Computed values

crystal & symmetry & functional & result \\
\hline
Li$_6$Ac$_2$O$_5$(O$_2$) & P-1, triclinic & r²SCAN & Ac 6d electron count per atom (filled states) 1.2; occupied Ac 6d band center relative to the valence band maximum -1.93 eV; Ac 5f electron count per atom (filled states) 0.5; occupied Ac 5f band center relative to the valence band maximum -1.33 eV; O 2p electron count per atom (filled states) 4.9; occupied O 2p band center relative to the valence band maximum -1.58 eV \\
HfV$_2$H$_4$ & I4$_1$/a, tetragonal & r²SCAN & Hf 5d electron count per atom (filled states) 3.3; hafnium 5d band centre (filled states only, Fermi level at zero) -3.93 eV; V 3d electron count per atom (filled states) 4.0; vanadium 3d band centre (filled states only, Fermi level at zero) -2.00 eV; H 1s electron count per atom (filled states) 1.1; hydrogen 1s band centre (filled states only, Fermi level at zero) -7.11 eV \\
CuPO$_4$ & C2/c, monoclinic & r2SCAN + SOC & r2SCAN+SOC band gap 0.95 eV \\
LaMg$_4$Zn & P-62m, hexagonal & r²SCAN & plasma frequency ω$_p$ 2.93 eV; root-mean-square Fermi velocity 4.68 ×10⁵ m/s; product of resistivity and mean free path 28.3 ×10⁻¹⁶ Ω m²; ħω_p,min 1.92 eV; largest intraband plasma frequency 4.29 eV; ρλ along the most favorable axis 13.9 ×10⁻¹⁶ Ω m² \\
Fe2As2O7·2H2O & P21/c & r2SCAN+U & formation enthalpy -1.4 eV per atom \\
Sr$_3$GaSb & C2/m, monoclinic & r2SCAN+rVV10 & average Sr Bader charge 1.21 e; average Ga Bader charge -1.57 e; average Sb Bader charge -2.07 e \\
Sr$_2$Ti$_2$Sb$_2$OF$_2$ & I4/mmm, tetragonal & r²SCAN & average Sr Bader charge 1.59 e; average Ti Bader charge 1.45 e; average Sb Bader charge -1.47 e; average O Bader charge -1.40 e; average F Bader charge -0.87 e \\
Li$_3$Tl$_3$PtO$_8$ & R-3m, rhombohedral & r²SCAN & energy separation ΔE to the next valence band 0.00 eV \\
Ag$_2$SiTe$_3$ & P2$_1$/c, monoclinic & r2SCAN+rVV10 & elastic constant C$_{11}$ 60.9 GPa; elastic constant C$_{12}$ 20.8 GPa; elastic constant C$_{13}$ 24.2 GPa; elastic constant C$_{22}$ 60.1 GPa; elastic constant C$_{23}$ 25.8 GPa; elastic constant C$_{33}$ 51.9 GPa \\
Mg2ZnGa & P21/m & r²SCAN & absorption cross section per particle volume (C$_{abs}$/V) for a small sphere immersed in water, 400 to 700 nm 7.3 μm²/μm³; absorption cross section per particle volume (C$_{abs}$/V) for a small sphere immersed in water, 700 to 1350 nm 3.3 μm²/μm³ \\
Ti$_2$Ni$_9$As & P4/mmm, tetragonal & r²SCAN & minimum Ni–Ni interatomic distance 2.51 angstrom; nearest-neighbour Ni–As distance 2.52 angstrom; nearest-neighbour Ti–Ni distance 2.52 angstrom \\
CaMg5Ga2 & Immm & r²SCAN & unscreened Drude ħω_p 4.69 eV; smallest principal value of unscreened ħω_p 4.52 eV; lowest volume plasmon energy E$_p$ 11.66 eV; plasmonic FOM (−Re ε/Im ε) at 633 nm 0.42; absorptance averaged over the solar spectrum in the opaque limit 35 %; visible transmittance T$_{vis}$ at a film thickness of 10 nm 17 % \\